gas-phase dissociative electron attachment e⁻ + SiCpMe2 → SiCpMe⁻ (rearranged) + CH3 by PBE0-D3(BJ)//ωB97X-D3(BJ) (remark: not checked against measurements) → thermodynamic threshold (T = 0 K) 1.83 eV
gas-phase dissociative electron attachment e⁻ + TiCl4(NMe3) → TiCl4⁻ + NMe3 by B2GP-PLYP-D3(BJ)//ωB97X-D3(BJ) (remark: not checked against measurements) → thermodynamic threshold (T = 0 K) -1.84 eV
gas-phase dissociative ionization e⁻ + SiHMe2Cl → SiMe2Cl⁺ + H + 2 e⁻ by B2GP-PLYP-D3(BJ)//ωB97X-D3(BJ) (remark: not checked against measurements) → thermodynamic threshold (T = 0 K) 10.55 eV
TaO⁺ formation from gas-phase TaOBr (e⁻ + TaOBr → TaO⁺ + Br + 2e⁻) by ωB97M-V//ωB97X-D3(BJ) (remark: not checked against measurements; a ground state's spin is unsure) → thermodynamic threshold (T = 0 K) 11.61 eV
reaction GeHFCl<sub>2</sub>(g) + e⁻ → GeFCl<sub>2</sub>(g) + H⁻(g) by PBE0-D3(BJ)//ωB97X-D3(BJ) (remark: not checked against measurements) → thermodynamic threshold (T = 0 K) 2.67 eV
gas-phase ion-pair formation e⁻ + NHMe → CH2=NH⁺ + H⁻ + e⁻, parent molecule: methylaminyl radical by ωB97M-V//ωB97X-D3(BJ) (remark: not checked against measurements) → thermodynamic threshold (T = 0 K) 10.37 eV
gas-phase SiCl⁺ production via e⁻ + Si(SiCl<sub>3</sub>)Cl → SiCl⁺ + SiCl<sub>3</sub> + 2e⁻ by B2GP-PLYP-D3(BJ)//ωB97X-D3(BJ) (remark: not checked against measurements) → thermodynamic threshold (T = 0 K) 9.81 eV
the gas-phase dissociative electron attachment e⁻ + CF3Br → CF2Br⁻ + F by r²SCAN-D4//ωB97X-D3(BJ) (remark: not checked against measurements) → thermodynamic threshold (T = 0 K) 2.93 eV
gas-phase GeH<sub>3</sub>⁺ production via e⁻ + GeH<sub>3</sub>(OH) → GeH<sub>3</sub>⁺ + OH + 2e⁻ by PBE0-D3(BJ)//ωB97X-D3(BJ) (remark: not checked against measurements) → thermodynamic threshold (T = 0 K) 12.10 eV
the gas-phase dissociative ionization e⁻ + PCl2(SMe) → PCl(SMe)⁺ + Cl + 2 e⁻ by ωB97M-V//ωB97X-D3(BJ) (remark: not checked against measurements) → thermodynamic threshold (T = 0 K) 10.79 eV
gas-phase dissociative electron attachment e⁻ + Me-amd → CH3NCNCH3 + CH3⁻, parent molecule: the neutral radical of the N,N'-dimethylacetamidinato ligand by ωB97M-V//ωB97X-D3(BJ) (remark: not checked against measurements) → thermodynamic threshold (T = 0 K) 1.10 eV
gas-phase dissociative ionization e⁻ + GaCl2(NHtBu) → GaCl(NHtBu) + Cl⁺ + 2 e⁻ by PBE0-D3(BJ)//ωB97X-D3(BJ) (remark: not checked against measurements) → thermodynamic threshold (T = 0 K) 17.24 eV
the gas-phase ion-pair formation e⁻ + ZnMe(NEt2) → Zn(NEt2)⁺ + CH3⁻ + e⁻ by ωB97M-V//ωB97X-D3(BJ) (remark: not checked against measurements) → thermodynamic threshold (T = 0 K) 10.36 eV
gas-phase dissociative electron attachment e⁻ + HCOOMe → O2CH⁻ + CH3, parent molecule: methyl formate by B2GP-PLYP-D3(BJ)//ωB97X-D3(BJ) (remark: not checked against measurements) → thermodynamic threshold (T = 0 K) 0.27 eV
the gas-phase dissociative ionization e⁻ + Co(MeCp)(CO) → Co(MeCp) + CO⁺ + 2 e⁻ by B2GP-PLYP-D3(BJ)//ωB97X-D3(BJ) (remark: not checked against measurements; spin-contaminated) → thermodynamic threshold (T = 0 K) 16.17 eV
gas-phase NbCl<sub>4</sub>⁺ production via e⁻ + Nb(SiH<sub>3</sub>)Cl<sub>4</sub> → NbCl<sub>4</sub>⁺ + SiH<sub>3</sub> + 2e⁻ by ωB97M-V//ωB97X-D3(BJ) (remark: not checked against measurements) → thermodynamic threshold (T = 0 K) 9.29 eV